First-principles data

SrIrZn (P-6m2)
functional: PET-OMat-S (machine-learned potential)
bulk modulus: 65 GPa